Calculated properties

Zn2Si2PSb2As (space group P1), P1 order with 67% unlike pairs
functional: r2SCAN
V/N: 24 Å³/atom